Calculated properties

compound, space group, case, theory, remark, surface energy [J/m2]
(001) PtMoTi3 surface, Cmcm, thickness t = 4.4 Å, HSE06, doubtful: it includes the strain energy of another functional's geometry, 2.3
AgCuAl3, P-3m1, "(10-10) surface, 11.0 Å film", optPBE-vdW, doubtful: it includes the strain energy of another functional's geometry, 1.0
(001) AlTa2 surface, I4_1/amd, thickness t = 6.5 Å, r2SCAN, -, 2.2
InGa3Al2P6, C2, "(100) surface, 5.9 Å film", PBEsol, -, 1.0
(010) AlAg2 surface, Cm, thickness t = 8.7 Å, mBEEF, doubtful: it includes the strain energy of another functional's geometry, 0.9
(110) AgPd2Hf surface, P4/mmm, thickness t = 12.0 Å, LDA, doubtful: it includes the strain energy of another functional's geometry, 1.8
IrPd2Sn4, R-3m, "(10-11) surface, 10.8 Å film", r²SCAN+SOC, doubtful: it includes the strain energy of another functional's geometry, 0.9
(010) CoLaN3 surface, C2/m, thickness t = 4.0 Å, PET-MAD-S 1.6+D3(BJ) (machine-learned potential), -, 1.0
(100) SnTa2 surface, I4/mmm, thickness t = 8.8 Å, PET-OMAD-S (machine-learned potential), -, 2.3
(010) strontium orthogermanate surface, Fddd, thickness t = 13.0 Å, PBEsol, -, 1.0
(10-10) In3PdRh2Y3 surface, P-62m, thickness t = 6.5 Å, r2SCAN, -, 1.4
(001) CoZr2Ge surface, P2_1/m, thickness t = 6.9 Å, r²SCAN+rVV10, -, 2.0